Ni3Pd3Sn2 (Pm) | PET-OMat-S (machine-learned potential) (remark: without LO-TO splitting) | highest-frequency Γ mode without LO–TO splitting 220 cm⁻¹
PbGeO4 (Pmn21) | SevenNet-0+D3(BJ) (machine-learned potential) (remark: without LO-TO splitting) | highest-frequency Γ mode without LO–TO splitting 720 cm⁻¹
NbWAl₆ (No. 123), at 8 GPa | PET-OMat-S (machine-learned potential) (remark: without LO-TO splitting) | highest-frequency Γ mode without LO–TO splitting 401 cm⁻¹
SnSSe, 2D sheet | DFT-LDA (remark: without LO-TO splitting) | highest-frequency Γ mode without LO–TO splitting 331 cm⁻¹